[PET-MAD-S 1.6 (machine-learned potential)] Ir4Mg3Si (space group I4/mmm), on the lattice of Ir4Zn3Si: K0 = 221 GPa